Calculated properties

Calculations on an O vacancy near the SiO2/polar-Al0.25Ga0.75N interfaces (3.0 Å into the amorphous SiO2 from interface 1, the metal face, (0001), of Al0.25Ga0.75N against SiO2, total charge 0, reaction: Si-Si + H2O → Si-OH + H-Si) with HSE06 + transition-state theory with a kT/h prefactor (remark: one path at one site in one model; may include a change elsewhere in the stack; more than one step, with one saddle converged; not checked against measurements) yield a log10 kr (s⁻¹, ZPE-corrected, T = 125 °C) of -21.4 and a log10 kr (s⁻¹, ZPE-corrected, T = 400 °C) of -7.2.
With RPBE on r²SCAN geometries, we obtain for solute Be atoms in molybdenum monocarbide (MoC) (P-6m2, No. 187) (rich limits set by the pure elements or spontaneous vacancies, ignoring other compounds) (remark: not checked against measurements) a Mo-rich equilibrium activation enthalpy of interstitial diffusion, with its most stable site as the zero of energy of 4.26 eV and a C-rich equilibrium activation enthalpy of interstitial diffusion, with its most stable site as the zero of energy of 4.26 eV.
With HSE06, we obtain for the Mg-Cd pair (Mg_{Ga}–Cd_{Ga}) in gallium mononitride (GaN) (net spin 2 μB at charge 0 and 1 μB at charge -1) (remark: from an extrapolated curve; such barriers missed their lab check, and real ones can be far lower) a classical barrier for hole capture at charge state -1 (configuration-coordinate diagram) of 0.01 eV and a non-radiative hole-capture barrier by Marcus theory, starting from charge state -1 of 0.00 eV.
With r²SCAN+rVV10, we obtain for the reaction H2(g) + CH3* → H* + CH4(g) (exchange with a surface group; the molecule's H atom bonds to the surface group's C atom, and the rest of the molecule stays on the surface) at a surface In atom on otherwise unpassivated InN(11-20) surface (a neighbouring N bears H, 1.40 nm² cell) (remark: not checked against measurements) an adsorption energy prior to reaction, negative for binding of -0.14 eV, a ΔE_rxn from the separated reactants to the separated products of 0.07 eV, an energy of reaction from isolated reactants to adsorbed products, before any product desorbs of -0.29 eV and a ΔE_des of the gaseous product of 0.36 eV.
Calculations on tetragonal SrTiO3(001) with TiO2 termination, initially bare, after exchange of 9.9 O/nm², each for 2 F (1.21 nm² cell) with r²SCAN+rVV10 (remark: a rebuilt layer, which a real surface needn't reach; the slab may be too thin) yield an initial mean Bader charge on lifted surface Sr with 5 bonds to added F of 1.62 e, a mean Bader charge on the modified surface, lifted Sr bonded to 5 added F of 1.74 e, an average length of the intact Sr–O back bonds before surface modification (lifted surface Sr bonded to 5 added F) of 2.694 Å and a ⟨d(Sr–O)⟩ after modification (unbroken back bonds, lifted surface Sr bound to 5 added F) of 3.225 Å.
Calculations on the vacancy-Y pair (V_{Al}–Y_{Al}) in aluminium nitride (AlN) (charge 0, spin 3/2, about Cs symmetry, nucleus: Al with 4 N at 1.82 to 1.89 Å, 3.19 Å from the atom with the most spin, mean of 2 alike) with HSE06 (remark: the isotropic part lacks core polarization) yield a ²⁷Al isotropic hyperfine coupling constant of -8.94 MHz and a ²⁷Al anisotropic hyperfine constant b (A∥ = a + 2b) of 0.38 MHz.
Calculations on CH3CH2I* dissociation to C2H5* + I* on F/Rh(111) with 9.9 F atoms/nm² (1.01 nm² cell) with RPBE//rev-vdW-DF2 yield a barrier height from the adsorbed reactant to the transition state of 0.70 eV, a reverse reaction barrier with respect to separately adsorbed products of 0.47 eV and a ΔEa,app (covered − clean), with gas-phase reference states of -0.05 eV.
With ωB97X-D3(BJ), we obtain for the gas-phase reactant complex of WOCl4 + CH3CH(CH3)OH -> WO(CH3CH(CH3)O)Cl3 + HCl (protolysis) (singlet) a ΔS(298 K, 1 bar) relative to separated reactants of -161.6 J/(mol K) and a q_Hirshfeld (first reactant fragment) of -0.19 e.
Calculations on the removal of one surface atom as GeF4(g) on Ge(111), with one H on each top Ge atom, after replacing 4.8 H per nm² by F (1.25 nm² cell) with RPBE//r²SCAN+rVV10 (remark: not checked against measurements; an upper bound) yield an E_removal (easiest site found, any ligands from the surface) of 2.93 eV.
With binary-encounter-Bethe (BEB) theory on G0W0 levels//ωB97X-D3(BJ), we obtain for gaseous Te(vinyl) (name: vinyltellurium) (remark: not checked against measurements) an electron-impact ionization rate constant (Maxwellian EEDF, Te = 2 eV) of 9.1e-16 m³/s, an electron-impact ionization rate constant (Maxwellian EEDF, Te = 3 eV) of 5.2e-15 m³/s, an electron-impact ionization rate constant (Maxwellian EEDF, Te = 5 eV) of 2.5e-14 m³/s and an electron-impact ionization rate constant (Maxwellian EEDF, Te = 10 eV) of 1e-13 m³/s.
Calculations on an O atom (bonded to 1 In, 1 Ga and 2 Zn; to 1 In, 1 Ga and 1 Zn without the defect; 3.55 Å from the defect) at an O vacancy with one H 3.5 Å away (charge -1; as H on metal; the missing O was bonded to 2 In and 1 Ga; the metals nearest to the vacant site are In at 1.7 Å, In at 1.8 Å, In at 2.1 Å, In at 3.0 Å and In at 3.6 Å) in amorphous In-Ga-Zn-O (In:Ga:Zn = 4:1:1) with r2SCAN (remark: such values missed their lab check; a learned potential made the glass; it may ionize in a larger cell; metals trap two of the electrons, and in HSE06 such forms are almost never as stable as charge +1) yield a C_Q (e²qQ/h) of ¹⁷O of 2.58 MHz and an asymmetry parameter of the nuclear quadrupole interaction of 0.33.
Calculations on the reaction Co(acac)2(g) + 2 SiH4(g) → CoSi2(s) + 6/5 CH2CCCCH2(g) + 4 CO(g) + 43/5 H2(g) (acac: acetylacetonate) with rev-vdW-DF2 (remark: this method missed its lab check, putting depositions too far uphill) yield a reaction energy (electronic) of 8.81 eV, a free energy change of the reaction at 200 °C, 1 bar of each gas of 0.22 eV, a free energy change of the reaction at 300 °C, 1 bar of each gas of -1.26 eV and a free energy change of the reaction at 400 °C, 1 bar of each gas of -2.76 eV.
With r²SCAN+rVV10//rev-vdW-DF2, we obtain for the reaction Ti(N(CH3)2)3(Cp)* → Ti(N(CH3)2)3* + (Cp)* on Si-terminated C54-TiSi2(111) precovered with 17.6 Ti per nm² (1.82 nm² cell) (remark: the same calculation in rev-vdW-DF2 missed its lab check on clean surfaces' barriers; the program warned about an electronic state; an adsorbed state may be short-lived; the top lies below the separated reactants or products) a barrier height from the adsorbed reactant to the transition state of -0.03 eV.
With harmonic transition-state theory on rev-vdW-DF2, we obtain for CH2N* → HCN* + H* on Si/Ti-terminated Ti5Si3(0001) (remark: this method missed its lab check on barriers; the program warned about an electronic state) a log10 kf(200 °C) in s⁻¹ of 9.5, a log10 kf(300 °C) in s⁻¹ of 10.0, a log10 kf(400 °C) in s⁻¹ of 10.4 and a log10 kb (s⁻¹ per site, unit coverages) at 300 °C of -4.9.
With optB88-vdW//rev-vdW-DF2, we obtain for the reaction Cu(hfac)2* → Cu(hfac)* + hfac* on Al-terminated θ-CuAl2(001) precovered with 10.9 H per nm² (1.83 nm² cell, hfac: hexafluoroacetylacetonate) (remark: the same calculation in rev-vdW-DF2 missed its lab check on clean surfaces' barriers; the saddle has no imaginary mode on a rigid slab; the surface itself rearranges; the layer rearranges into a higher form than its reference, and a lower one may exist) a saddle-point energy with respect to the gaseous reactant of -5.29 eV and a ΔEa,app (covered − clean), with gas-phase reference states of 1.02 eV.
Calculations on substitutional nitrogen (N_O) with additional hydrogen near the a-SiO2/a-InGaZnO4 heterointerface (1.3 Å into the amorphous SiO2 from interface 1) with r2SCAN (remark: one site in one model; not checked against measurements) yield a dissociation energy for release of a free H atom, defect charge q = 0 in both initial and final states of 4.89 eV, a H binding energy with EF at the valence band edge of a-InGaZnO4 (free-atom reference, positive = bound) of 4.89 eV, a binding energy of H relative to a free H atom (positive if bound), Fermi level at midgap of amorphous InGaZnO4 of 4.89 eV and an Eb(H) at EF = EC of a-InGaZnO4 (vs. free H atom, Eb > 0 means bound) of 4.48 eV.
Calculations on an O atom (bonded to 2 In and 2 Zn; 3.60 Å from the defect) at interstitial H (charge -1; as H on metal; nearest metals Zn at 1.5 Å, Zn at 1.8 Å, Zn at 1.9 Å, Zn at 2.9 Å and Zn at 3.4 Å) in amorphous In-Ga-Zn-O (In:Ga:Zn = 2:1:3) with HSE06 on r²SCAN geometries (remark: such values missed their lab check; a learned potential made the glass; usually not the lowest form at this charge; includes a lasting rearrangement of the glass) yield a C_Q (e²qQ/h) of ¹⁷O of -2.02 MHz.
Calculations on a regular Si-Si bond with added O (charge 0; 1.1 Å into the Si from the interface; nearest its centre are O at 0.2 Å, Si at 1.6 Å and Si at 1.6 Å) in a stack of crystalline Si(001) with a nitrided SiO2 overlayer with PBEsol on HSE06 geometries (remark: atoms' shifts narrowly missed their lab check; one small model of the interface) yield a Si 2p ΔBE due to the defect (initial state, single atom, r = 4.0 Å from the defect centre) of 0.03 eV, a Si 2p ΔBE due to the defect (initial state, single atom, r = 4.1 Å from the defect centre) of -0.13 eV and an O 1s ΔBE due to the defect (initial state, single atom, r = 4.5 Å from the defect centre) of -0.01 eV.
With harmonic transition-state theory on rev-vdW-DF2, we obtain for the reaction Ni(CH2CHCH)(Cp)* → Ni(Cp)* + CH2CHCH* on Al-terminated Ni2Al3(10-11) (remark: this method missed its lab check on barriers) a log10 kf(200 °C) in s⁻¹ of 11.5, a log10 kf(300 °C) in s⁻¹ of 11.7, a log10 kf(400 °C) in s⁻¹ of 11.9 and a log10 kb (s⁻¹ per site, unit coverages) at 300 °C of 3.3.
Calculations on the Si-N pair (Si_{C}–N_{C}) in 4H-carborundum (4H polytype, charge 0, spin 1/2, on the hexagonal site of C and the quasi-cubic site of C, about Cs symmetry, nucleus: C with 4 Si at 1.85 to 1.89 Å, 1.87 Å from the atom with the most spin, mean of 2 alike) with HSE06 (remark: this charge is never the stable one) yield a principal ¹³C hyperfine coupling constant of smallest magnitude of 22.9 MHz, a principal ¹³C hyperfine coupling constant of intermediate magnitude of 23.2 MHz, an A(¹³C) principal value (largest in magnitude) of 30.1 MHz and a part of the ¹³C hyperfine constant a_iso due to core-electron spin polarization of -1.43 MHz.
Calculations on Ge on Zr's site next to Si on Zr's site in monoclinic ZrO2 (P21/c) (charge +1, C1 symmetry, local vibrational mode: the highest of 3, mainly a stretch of O-Si) with r2SCAN (remark: its lab check passed, but had no case like this) yield a harmonic wavenumber ν̃ of 947 cm⁻¹, an ω_harm (defect ²⁸Si → ³⁰Si) of 939 cm⁻¹ and an ω_harm (¹⁶O→¹⁸O, one O at 1.64 Å from defect Si) of 917 cm⁻¹.
Calculations on W at the Σ3(112)[1-10] symmetric tilt GB in fcc Cu (substituting for Cu, 3.19 solute atoms per nm²) with r²SCAN + Landauer transport (remark: this method missed its lab check on pure metals' clean boundaries; may not be converged) yield a RA_doped − RA_clean of 1.02 fΩ m², a resistance–area product (RA) of 1.13 fΩ m², an electron reflection coefficient R (mean) of 56.0 % and an area-normalised Landauer conductance, G/A of 0.4965 ×10¹⁵ S/m².
Calculations on a Cl atom (in Cl3MoO; bonded to Mo, and to Ir of the surface) of reacted MoOCl4 (split into Cl3MoO (on Ir and O) and Cl (on Ir)) on Ir(111), with a quarter layer of O in fcc hollows (2×2) (coverage 0.98 per nm²) with r²SCAN ΔSCF on r²SCAN+rVV10 geometries (remark: its lab check passed, but had no case like this; other products may be lower) yield a Cl 2p3/2 core-level binding energy (CLBE, Fermi-level reference, aligned to one measured peak) of 198.06 eV.
Calculations on a C atom (in C8H20N2OTa; bonded to 3 H and C; one of 5 alike) of the adsorbed product of the step O-Ta(NtBu)(NEt2)2* + H2O → O-Ta(NtBu)(NEt2)(OH)* + HNEt2 (earlier: Ta(NtBu)(NEt2)3 binds at O-H and loses NEt2 as HNEt2) on amorphous InGaZnO4 with 6.9 OH groups/nm² (coverage 0.86 per nm²) with HSE06 ΔSCF on r²SCAN+rVV10 geometries (remark: not checked against measurements; one small patch, and a learned potential made the glass; the surface is metastable, as it has a lower form; the product may have lower forms) yield a core-level C 1s binding-energy shift (relative to C bonded to 3 H and C in gaseous Ta(NtBu)(NEt2)3, C-C 1.53 Å) of -0.63 eV.
Calculations on an O vacancy in amorphous In-Ga-Sn-Zn oxide (In:Ga:Sn:Zn = 2:1:1:2) (mean over sites, Fermi level at the conduction band minimum, against ½O2) with HSE06 (relaxed in HSE06) (remark: a learned potential made the glass; not checked against measurements; some of its traps are shallow in r2SCAN, and may ionise in a larger cell) yield a formation energy at charge 0 of 3.47 eV.
Calculations on the first transition state in the aqueous cleavage of the Al-N bond of AlF2(H2O)-NHAl(OH)2(H2O) (a cluster model of AlN) by H2O2 (keeping its O-O bond) (3 further explicit waters, etchant at 1 mol/L, a path on which the metal first binds the new group; at this point: Al-O forms) with ωB97M-V/SMD//B3LYP-D4 yield a WBI of the Al–N bond to the leaving group of 0.47, a q_IAO(central Al) of 1.57 e, a partial charge on the leaving nitrogen from intrinsic atomic orbital analysis of -1.06 e and an Al-O Wiberg bond order (forming bond) of 0.14.
Calculations on the reaction H* + H* → H2(g) (recombinative desorption) at two bonded surface atoms (Ga-H and As-H) on otherwise adsorbate-free GaAs(110) slab with an applied in-plane strain of −1.5% (1.31 nm² cell) with transition-state theory on rev-vdW-DF2//r²SCAN+rVV10 (remark: r2SCAN+rVV10 missed its lab check on barriers; a higher saddle may lie on the way) yield a base-10 logarithm of the barrier-crossing rate constant in s⁻¹ at 400 °C of 4.2, a base-10 logarithm of the barrier-crossing rate constant in s⁻¹ at 550 °C of 5.9 and a base-10 logarithm of the barrier-crossing rate constant in s⁻¹ at 700 °C of 7.0.
Calculations on Cd migration by the vacancy mechanism in WC (P-6m2) (on C's site, paired with a vacancy of C, rich limits set by the pure elements or spontaneous vacancies, ignoring other compounds) with PBEsol on r²SCAN geometries (remark: the same calculation in r2SCAN missed its lab check; an upper bound; diffusion in real samples may be far faster) yield a diffusion activation energy at the equilibrium vacancy concentration under W-rich conditions of 4.58 eV and a diffusion activation energy at the equilibrium vacancy concentration under C-rich conditions of 5.07 eV.
Calculations on electron-impact ion-pair formation from gas-phase Co(CF3)(CO)4 producing Co(CF3)(CO)3⁻ and CO⁺ with r²SCAN-D4//ωB97X-D3(BJ) (remark: not checked against measurements; the double hybrid and the other functionals disagree) yield a reaction threshold energy from thermochemistry at 0 K of 12.95 eV.
With r²SCAN with HSE06 band edges, we obtain for the Ta interstitial (Ta_{i}) in ScAl7N8 (Cm, No. 8) (an ordered alloy) (remark: a lower state may be missing; spin-orbit coupling matters here, and is left out; less sure for a partly filled d or f shell; the host's gap may be too narrow) a transition level ε(+/2+) measured down from the CBM of 2.10 eV.
Calculations on vacancy-mediated Ca diffusion in titanium(IV) carbide (TiC) (Fm-3m, No. 225) (on Ti's site, paired with a vacancy of Ti) with RPBE on r²SCAN geometries (remark: not checked against measurements; an upper bound; a lower path may be missing; activation energies built on it missed their lab check) yield an activation energy for migration in three dimensions of 4.19 eV and an E_saddle,max (solute hops) − E_min (solute–vacancy pair) of 4.14 eV.
With r2SCAN, we obtain for an O atom (neighbours Ga at 1.85 Å (which has 4 O), Ga at 1.90 Å (4 O), Zn at 1.92 Å (4 O); 2.28 Å from the defect) at an O vacancy (charge 0; the missing O was bonded to 1 In, 1 Ga and 2 Zn; nearest metals In at 1.5 Å, Zn at 1.8 Å, Ga at 2.0 Å, Zn at 2.5 Å and Ga at 3.6 Å) in amorphous In-Ga-Zn-O (In:Ga:Zn = 1:3:2) (remark: not checked against measurements; a learned potential made the glass; with the core hole its sign may differ) an O 1s BE shift (initial state only) vs. mean O BE of the defect-free film of 0.21 eV and a ΔEB(O 1s, initial state) with respect to the same site in the defect-free cell of 0.65 eV.